rev-vdW-DF2 gives an ordered monolayer of the phosphonic acid C6H2F5O3P (R-PO(OH)2 → RPO3H* + H*, R = pentafluorophenyl, H* on a surface anion) on clean α-Al2O3(0001) surface (2.04 × 10¹⁴ molecules/cm², 2 per cell) (remark: this kind of calculation missed its lab check; such changes were mostly too negative; protons moved, so the layer isn't quite the equation's product; includes a rearrangement of the surface) a coating-induced vacuum level shift without band bending of 1.07 eV.

r²SCAN predicts that an O atom (bonded to 2 Ga and 2 Zn; 3.71 Å from the defect) at interstitial H (charge +1; as a hydroxyl; nearest metals Ga at 2.4 Å, Ga at 2.5 Å, Zn at 2.6 Å, Zn at 2.7 Å and Ga at 2.9 Å) in a-In–Ga–Zn–O with cation ratio In:Ga:Zn = 1:3:6 (remark: not checked against measurements; a learned potential made the glass; without the cell's charged background, about 0.2 eV higher per unit of positive charge; with the core hole its sign may differ) has an initial-state ΔBE(O 1s) vs. the O mean in the defect-free film of 0.62 eV and an initial-state O 1s core-level shift (CLS) from the same atom's binding energy in the pristine structure of 0.13 eV.

r²SCAN+rVV10 predicts that the band of the In-O stretch of O bonded to In and Mo (mixed with the Mo-Cl stretch of Cl bonded to Mo; one mode per cell) at the reacting site after the step O-H* + MoO2Cl2 → O-MoO2Cl* + HCl on hydroxylated bixbyite-type In2O3(111) (3.4 bridging OH nm⁻²) (1.8 nm² surface cell) (remark: the product may have lower forms) has a ⟨d⟩ of the stretching bonds of 2.308 Å, a bond-parallel Cartesian force constant k_∥ between the two bonded atoms of 0.7 eV/Å² and a band composition (share of the assigned motion) of 68 %.

r²SCAN ΔSCF on r²SCAN+rVV10 geometries predicts that a Ti atom (bonded to 4 O, and to 2 O of the surface) of intact adsorbed Ti(OMe)4 on amorphous HfO2 with 6.7 OH groups/nm² (surface concentration Γ = 0.84 nm⁻²) (remark: not checked against measurements; one small patch, and a learned potential made the glass; a bond of the surface opens; less sure, as electrons probably drifted into a level that the hole pulls down; less sure for a transition metal in a compound) has a core-level Ti 2p3/2 binding-energy shift (relative to Ti bonded to 4 O in gaseous Ti(OMe)4) of -0.33 eV and a final-state (screening) part of the Ti 2p3/2 shift (relative to Ti bonded to 4 O in gaseous Ti(OMe)4) of -1.54 eV.